DFT results

Q: What does r²SCAN give for MoIrSi (space group F-43m) (remark: without LO-TO splitting)?
A: The highest optical phonon frequency at Γ is 291 cm-1.